{"compound": "modified spinel magnesium orthosilicate", "method": "HSE06", "wavenumber of the lowest-lying optical phonon at the Brillouin zone centre (negative if imaginary) [1/cm]": 186.8}
{"compound": "AuPd4", "space_group": "Immm", "method": "r2SCAN", "wavenumber of the lowest-lying optical phonon at the Brillouin zone centre (negative if imaginary) [1/cm]": 62.30}
{"compound": "WAlS4", "space_group": "Cmmm", "system": "+3.6% shear strain between [100] and [001]", "method": "PBEsol", "wavenumber of the lowest-lying optical phonon at the Brillouin zone centre (negative if imaginary) [1/cm]": -137.3}
{"compound": "GeSi7TaW3", "space_group": "P4mm", "method": "PET-MAD-S 1.6 (machine-learned potential)", "wavenumber of the lowest-lying optical phonon at the Brillouin zone centre (negative if imaginary) [1/cm]": 82.00}
{"compound": "AlBN2", "space_group": "P3m1", "method": "PBEsol", "wavenumber of the lowest-lying optical phonon at the Brillouin zone centre (negative if imaginary) [1/cm]": 301.5, "mean phonon thermal conductivity κ_ph at a temperature of 300 K [W/m-K]": 31.37, "κ_lat ⊥ c at 300 K [W/m-K]": 26.48, "lattice thermal conductivity κ_L along c at 300 K [W/m-K]": 41.17, "isotopically pure lattice thermal conductivity κ_pure at 300 K, averaged over x, y and z [W/m-K]": 31.66}
{"compound": "post-perovskite calcium stannate", "system": "+2% uniaxial strain along [100]", "method": "PBEsol", "wavenumber of the lowest-lying optical phonon at the Brillouin zone centre (negative if imaginary) [1/cm]": 82.95, "average electronic part of the relative permittivity": 4.402, "isotropically averaged refractive index n(λ → ∞)": 2.098}
{"compound": "PdNiF6", "space_group": "R-3", "system": "+2.25% shear strain between [0001] and [11-20]", "method": "PBEsol", "wavenumber of the lowest-lying optical phonon at the Brillouin zone centre (negative if imaginary) [1/cm]": 150.9}
{"compound": "hafnium ditelluride", "space_group": "P63mc", "system": "at 6 GPa", "method": "rev-vdW-DF2", "wavenumber of the lowest-lying optical phonon at the Brillouin zone centre (negative if imaginary) [1/cm]": 32.44}
{"compound": "ordered In0.6Al0.4N", "space_group": "I-4m2", "method": "r2SCAN", "wavenumber of the lowest-lying optical phonon at the Brillouin zone centre (negative if imaginary) [1/cm]": 87.88}
{"compound": "Cu2ZnGeTe4", "space_group": "I-42m", "system": "-4.5% uniaxial strain along [110], other dimensions held", "method": "MACE-MPA-0 (machine-learned potential)", "wavenumber of the lowest-lying optical phonon at the Brillouin zone centre (negative if imaginary) [1/cm]": 44.31}
{"compound": "ordered Ta0.5Nb1.5Ni", "space_group": "Amm2", "system": "-0.8% biaxial strain in the (100) plane", "method": "PBEsol", "wavenumber of the lowest-lying optical phonon at the Brillouin zone centre (negative if imaginary) [1/cm]": 116.4}
{"compound": "HgInPTe", "space_group": "R3m", "system": "+3% biaxial strain in the (10-10) plane, other dimensions held", "method": "r2SCAN", "wavenumber of the lowest-lying optical phonon at the Brillouin zone centre (negative if imaginary) [1/cm]": 32.80}
{"compound": "α-quartz SiO2", "space_group": "P3221", "system": "-1% biaxial strain in the (0001) plane", "experiment": "unstrained SiO2 (quartz, P3121): thermal conductivity = 7.69 W/(m K), thermal conductivity = 12 W/(m K) (along c, normal conditions); unstrained SiO2 (α-quartz, P3121): thermal conductivity = 6.5 W/(m K) (single crystal, in the basal plane)", "method": "r2SCAN", "wavenumber of the lowest-lying optical phonon at the Brillouin zone centre (negative if imaginary) [1/cm]": 134.3, "mean phonon thermal conductivity κ_ph at a temperature of 300 K [W/m-K]": 8.110, "κ_lat ⊥ c at 300 K [W/m-K]": 6.087, "lattice thermal conductivity κ_L along c at 300 K [W/m-K]": 12.16, "isotopically pure lattice thermal conductivity κ_pure at 300 K, averaged over x, y and z [W/m-K]": 8.130}
{"compound": "Hg3GeS4", "space_group": "P1", "method": "HSE06+D3(BJ)", "wavenumber of the lowest-lying optical phonon at the Brillouin zone centre (negative if imaginary) [1/cm]": 32.72}
{"compound": "ordered Ga0.5Al0.5N", "space_group": "P4/nmm", "system": "+1.5% shear strain between [110] and [001]", "method": "r2SCAN", "wavenumber of the lowest-lying optical phonon at the Brillouin zone centre (negative if imaginary) [1/cm]": 168.5, "mean phonon thermal conductivity κ_ph at a temperature of 300 K [W/m-K]": 20.07, "κ_lat ⊥ c at 300 K [W/m-K]": 22.38, "lattice thermal conductivity κ_L along c at 300 K [W/m-K]": 15.43, "isotopically pure lattice thermal conductivity κ_pure at 300 K, averaged over x, y and z [W/m-K]": 20.18}
{"compound": "CuO", "space_group": "F-43m", "system": "+2.4% uniaxial strain along [110]", "method": "MACE-MPA-0 (machine-learned potential)", "wavenumber of the lowest-lying optical phonon at the Brillouin zone centre (negative if imaginary) [1/cm]": 271.8}